With r2SCAN meta-GGA, we obtain for model 2 of the a-SiO2/a-InGaZnO4 interface with a nearby O vacancy and added F (z = 5.7 Å into amorphous SiO2, with z = 0 at interface 2) (remark: one site in one model; not checked against measurements) a binding energy with respect to atomic F (positive = exothermic binding), q = +1 → +1 of 7.01 eV, a binding energy with respect to atomic F (positive = exothermic binding), q = 0 → 0 of 5.78 eV, a binding energy of F relative to a free F atom (positive if bound), Fermi level at the VBM of amorphous InGaZnO4 of 5.20 eV, a dissociation energy for release of a free F atom, EF at midgap of a-InGaZnO4 of 5.96 eV and a binding energy with respect to atomic F (positive = exothermic binding) at EF = EC of amorphous InGaZnO4 of 6.71 eV.